At the LAK level, Zr3Ta4C7 (space group C2/m, no. 12) shows a density of electronic states g(E) within roughly 0.4 eV on either side of the Fermi level of 0.260 states/eV per atom.

At the DFT (LDA) level, Ti2C (space group Fd-3m) shows a density of electronic states g(E) within roughly 0.4 eV on either side of the Fermi level of 0.550 states/eV per atom.

At the DFT (PBEsol) level, ordered Zr0.5Ti0.5VSi4 (space group C222, no. 21) shows a density of electronic states g(E) within roughly 0.4 eV on either side of the Fermi level of 0.338 states/eV per atom and a ΔH_mix relative to TiVSi4 (F222) and ZrVSi4 (F222) of 3.589 meV/atom.

According to optB88-vdW, Pt3Ni4Ge3Si (space group P3m1, no. 156) has a density of electronic states g(E) within roughly 0.4 eV on either side of the Fermi level of 0.461 states/eV per atom.

At the r²SCAN+rVV10 level, ZrNbCN (space group R3m, no. 160) shows a density of electronic states g(E) within roughly 0.4 eV on either side of the Fermi level of 0.316 states/eV per atom.

At the LAK level, B substituting for C (site 7 of 7) in Si8C7Ge (space group Pm) (14.3% B) (remark: doubtful) shows a density of electronic states g(E) within roughly 0.4 eV on either side of the Fermi level of 0.038 states/eV per atom.

According to rev-vdW-DF2, neutral antisite Ga on the Ge sublattice (site 1 of 2) in GaGe2SbTe5 (space group P3m1, no. 156) (36-atom cell) has a density of electronic states g(E) within roughly 0.4 eV on either side of the Fermi level of 0.371 states/eV per atom.

At the DFT (LDA) level, K2Bi3Pb (space group R-3m, no. 166) (remark: doubtful: the k-mesh, or the interpolation on it, may be too coarse) shows a density of electronic states g(E) within roughly 0.4 eV on either side of the Fermi level of 0.394 states/eV per atom.

According to DFT (r2SCAN), Ni incorporated on the Fe sublattice in MnFe2Co (space group P2/m, no. 10) (12.5% Ni) has a density of electronic states g(E) within roughly 0.4 eV on either side of the Fermi level of 0.575 states/eV per atom, a spin polarisation in the vicinity of the Fermi level of -38.37 %, a total spin magnetic moment of the cell of 40.28 Bohr magnetons and a largest atomic spin magnetic moment of 3.291 Bohr magnetons.

According to revPBE, vanadium incorporated on the Mo sublattice in MoRu3 (space group P63/mmc, no. 194) (25% V) has a density of electronic states g(E) within roughly 0.4 eV on either side of the Fermi level of 1.043 states/eV per atom.

At the DFT (LDA) level, neutral antisite Sb on the Au sublattice in Mn2NiAuSb2 (space group R3m, no. 160) (24-atom cell) shows a density of electronic states g(E) within roughly 0.4 eV on either side of the Fermi level of 0.513 states/eV per atom, a spin polarisation in the vicinity of the Fermi level of -13.46 %, a total spin magnetic moment of the cell of 32.48 Bohr magnetons and a largest atomic spin magnetic moment of 3.827 Bohr magnetons.

At the optB88-vdW level, a neutral Lu monovacancy in cubic lutetium dihydride (24-atom cell) shows a density of electronic states g(E) within roughly 0.4 eV on either side of the Fermi level of 0.199 states/eV per atom.

According to WC, Ba4TiFeTa2O12 (space group I4/mmm, no. 139) has a density of electronic states g(E) within roughly 0.4 eV on either side of the Fermi level of 0.173 states/eV per atom, a spin polarisation in the vicinity of the Fermi level of -85.22 % and a largest atomic spin magnetic moment of 3.533 Bohr magnetons.

According to DFT (r2SCAN), Ga substituting for Al (site 2 of 3) in MoAl2 (space group Cmmm) (1 in 36) has a density of electronic states g(E) within roughly 0.4 eV on either side of the Fermi level of 0.609 states/eV per atom.

According to LAK, a neutral P-on-Nb antisite in TaNb2P3 (space group P-6m2) (24-atom cell) has a density of electronic states g(E) within roughly 0.4 eV on either side of the Fermi level of 0.325 states/eV per atom.

At the optB88-vdW level, NbSiC2 (space group P63mc) shows a density of electronic states g(E) within roughly 0.4 eV on either side of the Fermi level of 0.410 states/eV per atom.

At the DFT (r2SCAN) level, Sn incorporated on the Bi sublattice in maldonite (Au2Bi) (1 in 8) (remark: doubtful) shows a density of electronic states g(E) within roughly 0.4 eV on either side of the Fermi level of 0.225 states/eV per atom.

At the DFT (PBEsol) level, In substituting for Si (next to 3 C) in GeSi2C2 (space group R3m) (25% In) shows a density of electronic states g(E) within roughly 0.4 eV on either side of the Fermi level of 0.131 states/eV per atom.

At the DFT (LDA) level, neutral antisite Se on the Pt sublattice (site 1 of 4) in ordered PtS0.25Se0.75Te (space group P3m1, no. 156) (36-atom cell) shows a density of electronic states g(E) within roughly 0.4 eV on either side of the Fermi level of 0.361 states/eV per atom.

At the AM05 level, ordered Sn0.5Ge0.5 (space group Pmma, no. 51) shows a density of electronic states g(E) within roughly 0.4 eV on either side of the Fermi level of 0.116 states/eV per atom.

At the DFT (r2SCAN) level, a neutral Ni monovacancy (site 1 of 2) in Ti2CoNi3Si6 (space group Amm2, no. 38) (24-atom cell) (remark: doubtful: the average over energy may be far from the value at the Fermi level itself, and can even change the other way) shows a density of electronic states g(E) within roughly 0.4 eV on either side of the Fermi level of 0.331 states/eV per atom.

At the PBE+D3(BJ) level, a neutral S monovacancy in TiSeS (space group P-3m1, no. 164) (24-atom cell) (remark: doubtful) shows a density of electronic states g(E) within roughly 0.4 eV on either side of the Fermi level of 0.494 states/eV per atom.

According to DFT (LDA), ordered Pt5InAs0.5P0.5 (space group Pmmm, no. 47) has a density of electronic states g(E) within roughly 0.4 eV on either side of the Fermi level of 0.224 states/eV per atom.

According to DFT (PBEsol), TiNbCN (space group I-4m2, no. 119) has a density of electronic states g(E) within roughly 0.4 eV on either side of the Fermi level of 0.345 states/eV per atom.

At the PBE+D3(BJ) level, a neutral Si vacancy (next to 4 Ge) in Sn2Si3Ge5 (space group Cm) (30-atom cell) shows a density of electronic states g(E) within roughly 0.4 eV on either side of the Fermi level of 0.236 states/eV per atom.

At the DFT (PBE) level, a neutral Mo monovacancy (site 1 of 2) in ordered W0.5Mo0.5N (space group P3m1, no. 156) (under -2% of biaxial strain in the (0001) plane, 32-atom cell) shows a density of electronic states g(E) within roughly 0.4 eV on either side of the Fermi level of 0.339 states/eV per atom.

At the DFT (PBE) level, a neutral Cu monovacancy in CuNi2O4 (space group Fd-3m, no. 227) (28-atom cell) shows a density of electronic states g(E) within roughly 0.4 eV on either side of the Fermi level of 0.468 states/eV per atom, a spin polarisation in the vicinity of the Fermi level of 38.49 %, a total spin magnetic moment of the cell of 1.991 Bohr magnetons and a largest atomic spin magnetic moment of 0.253 Bohr magnetons.

At the LDA (VWN) level, substitutional Ru in palladium (1 in 27) shows a density of electronic states g(E) within roughly 0.4 eV on either side of the Fermi level of 1.584 states/eV per atom.

At the DFT (r2SCAN) level, a neutral Au monovacancy in YAuSn (space group P63mc, no. 186) (36-atom cell) shows a density of electronic states g(E) within roughly 0.4 eV on either side of the Fermi level of 0.152 states/eV per atom.

At the rev-vdW-DF2 level, HfZr2In3C6 (space group Pm) shows a density of electronic states g(E) within roughly 0.4 eV on either side of the Fermi level of 0.451 states/eV per atom.

At the DFT (r2SCAN) level, substitutional Hf in α-zirconium (space group P63/mmc, no. 194) (6.25% Hf) shows a density of electronic states g(E) within roughly 0.4 eV on either side of the Fermi level of 0.946 states/eV per atom.

According to DFT (PBEsol), Heusler LiAg2Sn (space group Fm-3m) has a density of electronic states g(E) within roughly 0.4 eV on either side of the Fermi level of 0.241 states/eV per atom.